Simulation summary

Q: What does HSE06 give for Ba3SnSeS3 (R3m)?
A: The calculated band gap is 1.93 eV.